solid Fe(C5H4SiMe3)2 (C5H4SiMe3 has SMILES C[Si](C)(C)c1cc[cH-]c1), crystalline molecular solid, P21/c symmetry, primitive-cell Z = 2 by rev-vdW-DF2 (remark: this method missed its lab check on differences between like compounds) → change in zero-point energy on sublimation -4.5 kJ/mol
solid Fe(C10H14O2)(CO)3 (C10H14O2 has SMILES CCCC(=O)OC1=CC=CCC1), crystalline molecular solid, P21/c symmetry, primitive-cell Z = 4 by rev-vdW-DF2 (remark: this method missed its lab check on differences between like compounds) → change in zero-point energy on sublimation -3.7 kJ/mol
solid C6H18AsCl2NSi2 (SMILES C[Si](C)(C)N([As](Cl)Cl)[Si](C)(C)C), crystalline molecular solid, P-1 symmetry, primitive-cell Z = 2 by rev-vdW-DF2 (remark: this method missed its lab check on differences between like compounds) → change in zero-point energy on sublimation -1.1 kJ/mol
solid Cr(C16H22Si2) (C16H22Si2 has SMILES C[Si](C)(c1ccccc1)[Si](C)(C)c1ccccc1), molecular crystal, space group Pnma, 4 formula units per primitive cell by rev-vdW-DF2 (remark: this method missed its lab check on differences between like compounds) → change in zero-point energy on sublimation -3.3 kJ/mol
solid Fe(C6H6O)(CO)3 (C6H6O has SMILES C=c1ccoc1=C), molecular crystal, space group P2/c, 4 formula units per primitive cell by rev-vdW-DF2 (remark: this method missed its lab check on differences between like compounds) → change in zero-point energy on sublimation -3.0 kJ/mol